Computed values

## (11-20)-oriented MgZnO2 surface (P3m1), thickness t = 4.9 Å
r2SCAN results
electron affinity: 3.09 eV

## Cd4ZnHgTe6 (Pm)
LDA results
remark: doubtful: it includes the strain energy of another functional's geometry
energy of formation: -0.30 eV/atom

## Hf3As2S3 (P-62m)
PET-OMat-S (machine-learned potential) results
volume: 20.7 Å³/atom

## NaTh3 (Pm-3m), Zr substituting for Na, 1 in 8
r2SCAN results
remark: doubtful
substitution energy: -1.24 eV

## KHgAs (P63/mmc), gallium incorporated on the mercury sublattice, 1 out of 8
RPBE results
calculated gap between filled and empty levels: 0.000 eV

## Hf3Ti2N5 (C2/m), (100) surface, 18.2 Å film
PBE results
mean distance to the nearest neighbour: 2.139 Å
distance between the film's outermost nuclei: 16.92 Å
shortest distance between two atoms: 2.016 Å

## GaAlAs2 (P2/m), neutral arsenic on the gallium site, 32 atoms per supercell, pure elements as reference
PBE results
remark: doubtful: it includes the strain energy of another functional's geometry
defect formation energy: 1.53 eV

## (11-20)-oriented CdMgTe2 surface (P3m1), thickness t = 7.0 Å
PBEsol results
calculated smallest direct gap: 2.071 eV

## Ga3Al2As5 (Cm), (010) surface, 4.0 Å film
PBEsol results
surface energy: 0.61 J/m2

## B6C3SeS2, sheet
SCAN results
remark: doubtful
ionization energy: 4.86 eV

## TaNbC2 (P-6m2)
PBEsol results
density of states within about 0.2 eV of the Fermi level: 0.414 states/eV per atom
mean Fermi velocity: 6.418 10⁵ m/s

## LaYAl2O6 (R32), neutral Al-on-La antisite, 40-atom cell, from the pure elements
AM05 results
remark: doubtful: it includes the strain energy of another functional's geometry
defect formation energy: 4.54 eV